Computed values

* YNi2In [Fm-3m]: r²SCAN net magnetic moment μ 0.00 μB per atom